Calculated properties

formula, symmetry, system, functional, V/N [Å³/atom]
Br1 Cu2 Sb1, "P3m1, trigonal", at a pressure of 1 GPa, PBE+D3(BJ), 22.7